DFT results

* Na3TaS4 (sodium tetrathiotantalate) (space group P-42_1c, No. 114): r²SCANh (remark: the crystal is unstable) width of the voltage window against Na 1.01 V
* Y2CoTi2N5 (space group C2/m, No. 12): DFT-r2SCAN (remark: the magnetic order is undecided) largest atomic moment 0.33 μB, magnetisation 0.00 T, size of the spin polarisation at Fermi level 0.00 %, lead of parallel spins over the best other order -1.1 meV per magnetic atom